HSE06 on r²SCAN geometries predicts that an O atom (bonded to 4 In; 2.72 Å from the defect) at an O vacancy holding two H (charge +2; as one H on metal and a hydroxyl; the missing O was bonded to 4 In; nearest metals In at 2.1 Å, In at 2.5 Å, In at 2.8 Å, In at 2.9 Å and In at 3.5 Å) in amorphous In2O3 (remark: such values missed their lab check; a learned potential made the glass) has a NQCC C_Q for ¹⁷O of 3.04 MHz.
r2SCAN predicts that an O atom (bonded to 4 In; 3.67 Å from the defect) at interstitial H (charge +1; as a hydroxyl; nearest metals Zn at 2.7 Å, In at 2.7 Å, In at 2.9 Å, Zn at 3.0 Å and In at 3.2 Å) in amorphous ternary oxide containing indium and zinc in a mole ratio of 2 to 1 (remark: such values missed their lab check; a learned potential made the glass) has a NQCC C_Q for ¹⁷O of -1.44 MHz and a ηQ of 0.32.
r2SCAN predicts that an O atom (bonded to 1 In, 1 Ga and 1 Zn at 1.80 to 2.14 Å) in amorphous phase of In-Ga-Zn-O with 1:3:6 cation stoichiometry (quenched structure 2, no defects) (remark: such values missed their lab check; a learned potential made the glass) has a NQCC C_Q for ¹⁷O of 5.24 MHz and a ηQ of 0.41.
r2SCAN gives an O atom (bonded to 1 In and 2 Zn; 2.65 Å from the defect) at interstitial H (charge -1; as a hydroxyl; nearest metals Zn at 2.4 Å, Zn at 2.5 Å, In at 2.7 Å, In at 2.7 Å and In at 3.5 Å) in amorphous ternary oxide containing indium and zinc in a mole ratio of 5 to 1 (remark: such values missed their lab check; a learned potential made the glass; it may ionize in a larger cell; metals trap two of the electrons, and in HSE06 such forms are almost never as stable as charge +1; includes a lasting rearrangement of the glass) a NQCC C_Q for ¹⁷O of 4.73 MHz and a ηQ of 0.73.
r2SCAN predicts that an O atom (bonded to 3 In and 1 Ga; 3.01 Å from the defect) at interstitial H (charge +1; as a hydroxyl; nearest metals Ga at 2.3 Å, In at 2.8 Å, In at 2.9 Å, In at 3.2 Å and In at 3.3 Å) in low-density non-crystalline InGaZnO4 (mass density 5.53 g/cm³) (remark: such values missed their lab check; a learned potential made the glass) has a NQCC C_Q for ¹⁷O of 2.82 MHz and a ηQ of 0.59.
r2SCAN predicts that an O atom (of a hydroxyl; neighbours Zn at 1.95 Å (which has 4 O), Zn at 1.95 Å (4 O), Zn at 2.35 Å (4 O); H at 0.970 Å; 0.97 Å from the defect) at interstitial H (charge +1; as a hydroxyl; nearest metals Zn at 2.3 Å, Zn at 2.4 Å, Zn at 2.5 Å, Zn at 2.8 Å and Zn at 3.2 Å) in amorphous Ga-Zn oxide (Ga:Zn = 1:1) (remark: such values missed their lab check; a learned potential made the glass) has a NQCC C_Q for ¹⁷O of -6.47 MHz and a ηQ of 0.61.
r2SCAN gives an O atom (bonded to 2 In and 1 Ga; 3.37 Å from the defect) at an O vacancy (charge 0; the missing O was bonded to 3 In; nearest metals In at 1.8 Å, In at 1.9 Å, In at 2.5 Å, In at 3.2 Å and Zn at 3.5 Å) in amorphous phase of In-Ga-Zn-O with 2:1:2 cation stoichiometry (remark: such values missed their lab check; a learned potential made the glass) a NQCC C_Q for ¹⁷O of 3.66 MHz and a ηQ of 0.87.
LAK on r²SCAN geometries predicts that an O atom (bonded to 2 Ga and 1 Zn at 1.86 to 2.00 Å) in amorphous ternary oxide containing gallium and zinc in a mole ratio of 1 to 2 (quenched structure 1, no defects) (remark: such values missed their lab check; a learned potential made the glass) has a NQCC C_Q for ¹⁷O of 4.72 MHz.
HSE06 on r²SCAN geometries gives an O atom (bonded to 3 Ga at 1.83 to 1.99 Å) in amorphous ternary oxide containing indium and gallium in a mole ratio of 1 to 5 (quenched structure 2, no defects) (remark: such values missed their lab check; a learned potential made the glass) a NQCC C_Q for ¹⁷O of 4.67 MHz.
HSE06 on r²SCAN geometries gives an O atom (bonded to 1 In and 3 Zn; 3.35 Å from the defect) at an O vacancy holding two H (charge 0; as two H on metals; the missing O was bonded to 1 In, 1 Ga and 2 Zn; nearest metals In at 1.9 Å, Zn at 2.4 Å, Zn at 2.4 Å, Ga at 2.7 Å and Zn at 3.4 Å) in amorphous phase of In-Ga-Zn-O with 1:1:2 cation stoichiometry (remark: such values missed their lab check; a learned potential made the glass; includes a lasting rearrangement of the glass) a NQCC C_Q for ¹⁷O of -3.54 MHz.
r2SCAN gives an O atom (bonded to 3 In and 1 Ga; 2.45 Å from the defect) at interstitial H (charge +1; as a hydroxyl; nearest metals In at 2.6 Å, Zn at 2.6 Å, In at 2.7 Å, In at 2.8 Å and Ga at 3.2 Å) in amorphous In-Ga-Zn oxide (In:Ga:Zn = 4:1:1) (remark: such values missed their lab check; a learned potential made the glass) a NQCC C_Q for ¹⁷O of 2.25 MHz and a ηQ of 0.75.
LAK on r²SCAN geometries predicts that an O atom (bonded to 2 In, 1 Ga and 1 Zn; 3.05 Å from the defect) at an O vacancy (charge 0; the missing O was bonded to 1 In, 1 Ga and 2 Zn; nearest metals Ga at 1.7 Å, Zn at 1.8 Å, Zn at 1.9 Å, In at 2.6 Å and Ga at 3.3 Å) in amorphous phase of In-Ga-Zn-O with 3:1:2 cation stoichiometry (remark: such values missed their lab check; a learned potential made the glass) has a NQCC C_Q for ¹⁷O of 3.32 MHz.
LAK on r²SCAN geometries predicts that an O atom (bonded to 3 Ga; 3.87 Å from the defect) at an O vacancy (charge +2; the missing O was bonded to 3 In; nearest metals In at 2.3 Å, In at 2.5 Å, In at 2.7 Å, Ga at 3.3 Å and Ga at 3.9 Å) in amorphous phase of In-Ga-Zn-O with 1:2:1 cation stoichiometry (remark: such values missed their lab check; a learned potential made the glass) has a NQCC C_Q for ¹⁷O of 5.34 MHz.
r2SCAN gives an O atom (bonded to 2 In and 2 Zn; 3.50 Å from the defect) at an O vacancy (charge +2; the missing O was bonded to 1 In and 3 Zn; nearest metals Zn at 2.1 Å, In at 2.2 Å, Zn at 2.3 Å, Zn at 2.4 Å and In at 3.4 Å) in amorphous ternary oxide containing indium and zinc in a mole ratio of 1 to 3 (remark: such values missed their lab check; a learned potential made the glass; includes a lasting rearrangement of the glass) a NQCC C_Q for ¹⁷O of -2.35 MHz and a ηQ of 0.83.
HSE06 on r²SCAN geometries predicts that an O atom (bonded to 2 In and 1 Ga; 3.40 Å from the defect) at an O vacancy holding two H (charge +2; as one H on metal and a hydroxyl; the missing O was bonded to 3 In and 1 Ga; nearest metals In at 2.1 Å, Ga at 2.1 Å, In at 2.4 Å, In at 2.6 Å and In at 3.3 Å) in amorphous ternary oxide containing indium and gallium in a mole ratio of 2 to 1 (remark: such values missed their lab check; a learned potential made the glass) has a NQCC C_Q for ¹⁷O of 4.42 MHz.
LAK on r²SCAN geometries gives an O atom (bonded to 3 In and 1 Zn; 3.43 Å from the defect) at interstitial H (charge -1; as H on metal; nearest metals In at 1.9 Å, In at 1.9 Å, In at 2.4 Å, Zn at 2.7 Å and In at 3.0 Å) in amorphous phase of In-Ga-Zn-O with 10:1:1 cation stoichiometry (remark: such values missed their lab check; a learned potential made the glass; usually not the lowest form at this charge) a NQCC C_Q for ¹⁷O of 1.13 MHz.
r²SCAN with semicore states gives an O atom (bonded to 1 In, 1 Ga and 1 Zn at 1.82 to 2.13 Å) in amorphous phase of In-Ga-Zn-O with 2:3:1 cation stoichiometry (quenched structure 2, no defects) (remark: such values missed their lab check; a learned potential made the glass) a NQCC C_Q for ¹⁷O of 3.98 MHz.
LAK on r²SCAN geometries gives an O atom (bonded to 3 Ga; 3.68 Å from the defect) at interstitial H (charge -1; as H on metal; nearest metals Ga at 1.5 Å, Ga at 2.0 Å, Ga at 3.2 Å, Zn at 3.3 Å and Ga at 3.6 Å) in amorphous ternary oxide containing gallium and zinc in a mole ratio of 5 to 1 (remark: such values missed their lab check; a learned potential made the glass; usually not the lowest form at this charge; includes a lasting rearrangement of the glass) a NQCC C_Q for ¹⁷O of 4.93 MHz.
LAK on r²SCAN geometries gives an O atom (bonded to 2 In and 1 Zn; 3.25 Å from the defect) at an O vacancy (charge 0; the missing O was bonded to 2 In and 2 Ga; nearest metals In at 2.1 Å, In at 2.1 Å, Ga at 2.1 Å, Ga at 2.4 Å and In at 3.5 Å) in amorphous In-Ga-Zn oxide (In:Ga:Zn = 3:2:1) (remark: such values missed their lab check; a learned potential made the glass) a NQCC C_Q for ¹⁷O of 3.90 MHz.
LAK on r²SCAN geometries gives an O atom (bonded to 1 In, 1 Ga and 1 Zn; 2.71 Å from the defect) at interstitial H (charge -1; as a hydroxyl; nearest metals Zn at 2.3 Å, Zn at 2.3 Å, Zn at 2.5 Å, In at 2.7 Å and In at 3.1 Å) in amorphous phase of In-Ga-Zn-O with 4:2:3 cation stoichiometry (remark: such values missed their lab check; a learned potential made the glass; it may ionize in a larger cell; metals trap two of the electrons, and in HSE06 such forms are almost never as stable as charge +1) a NQCC C_Q for ¹⁷O of 4.34 MHz.
r2SCAN gives an O atom (bonded to 1 In and 3 Zn; 3.55 Å from the defect) at interstitial H (charge +1; as a hydroxyl; nearest metals Zn at 2.3 Å, Zn at 2.4 Å, Ga at 2.5 Å, In at 2.9 Å and In at 2.9 Å) in amorphous phase of In-Ga-Zn-O with 2:1:3 cation stoichiometry (remark: such values missed their lab check; a learned potential made the glass) a NQCC C_Q for ¹⁷O of 1.47 MHz and a ηQ of 0.35.
r2SCAN predicts that an O atom (bonded to 1 In and 3 Zn; 3.91 Å from the defect) at interstitial H (charge +1; as a hydroxyl; nearest metals Zn at 2.4 Å, Zn at 2.4 Å, Zn at 2.4 Å, Zn at 2.5 Å and Zn at 2.5 Å) in amorphous ternary oxide containing indium and zinc in a mole ratio of 1 to 5 (remark: such values missed their lab check; a learned potential made the glass) has a NQCC C_Q for ¹⁷O of 2.35 MHz and a ηQ of 0.10.
HSE06 on r²SCAN geometries gives an O atom (bonded to 2 In and 2 Ga; 2.82 Å from the defect) at an O vacancy (charge 0; the missing O was bonded to 1 In and 2 Ga; nearest metals Ga at 1.6 Å, In at 1.6 Å, Ga at 2.7 Å, Ga at 3.0 Å and In at 3.2 Å) in amorphous ternary oxide containing indium and gallium in a mole ratio of 1 to 1 (remark: such values missed their lab check; a learned potential made the glass) a NQCC C_Q for ¹⁷O of -2.46 MHz.
LAK on r²SCAN geometries gives an O atom (bonded to 2 In and 1 Ga; 3.39 Å from the defect) at an O vacancy holding one H (charge +1; as H on metal; the missing O was bonded to 2 In and 1 Ga; nearest metals Ga at 1.8 Å, In at 2.6 Å, In at 2.6 Å, Ga at 2.9 Å and In at 3.6 Å) in amorphous ternary oxide containing indium and gallium in a mole ratio of 3 to 1 (remark: such values missed their lab check; a learned potential made the glass) a NQCC C_Q for ¹⁷O of 4.17 MHz.
r²SCAN with semicore states predicts that an O atom (bonded to 2 In and 2 Zn at 1.95 to 2.42 Å) in amorphous phase of In-Ga-Zn-O with 5:1:6 cation stoichiometry (quenched structure 3, no defects) (remark: such values missed their lab check; a learned potential made the glass) has a NQCC C_Q for ¹⁷O of 2.72 MHz.